With PET-MAD-S 1.6 (machine-learned potential), we obtain for MgCd<sub>2</sub>ZnS<sub>4</sub> (P3m1) an elastic constant C44 of 16.30 GPa, a Poisson's ratio (Hill average) of 0.359, a longitudinal speed of sound in a polycrystal of 4.703 km/s, a transverse speed of sound in a polycrystal of 2.203 km/s and an elastic Debye temperature of 258.8 K.
Calculations on ScHf<sub>4</sub>Ti (Amm2) (under biaxial strain of -2.4% in the (100) plane) with PET-OMat-S (machine-learned potential) (remark: without LO-TO splitting) yield a highest zone-center phonon of 226 cm⁻¹.